Calculations on a surface Pd atom (bonded to 9 Pd, and to Hf of the adsorbate; level with the adsorbate-free surface's top heavy atom; one of 2 alike) beside intact adsorbed Hf(NMe2)4 on pristine palladium (111) substrate (surface concentration Γ = 0.95 nm⁻²) with RPBE ΔSCF on r²SCAN+rVV10 geometries (remark: its lab check passed, but had no case like this) yield a Pd 3d5/2 binding energy (referenced to the Fermi level, calibrated to one measured line) of 335.28 eV and a ΔEB(Pd 3d5/2) relative to the substrate line of 0.20 eV.